At the DFT (PBE) level, ordered Sn0.2Ge1.2Si1.6Pb in Pm, No. 6 shows a mixing energy relative to Sn3Ge3Si4 and Pb3Ge3Si4 in the Cm structure of 0.349 meV/atom.